Within r2SCAN+rVV10, a (01-12)-oriented surface of trigonal U2C2Se (space group P-3m1) is found to have a surface energy of 1.4 J/m2.